* ordered Hf0.5Zr0.375Ti0.125S2 in #164: DFT-LDA (remark: doubtful: it includes the strain energy of another functional's geometry) energy of mixing from HfZrS4 and HfTiS4 in the P-3m1 structure 2.125 meV/atom